Computed values

## MgCd3S2Te2 (Cm)
optB88-vdW results
remark: doubtful: it includes the strain energy of another functional's geometry
E_f: -0.75 eV atom⁻¹